crystal & theory & E$_{singlet}$ − E$_{triplet}$ [eV] \\
\hline
negatively charged NV center in cubic SiC with a side Ge atom, a back Sn atom and strain components of +2%, +0.8% and 0% & r2SCAN energies of spin-polarised determinants & 0.16 \\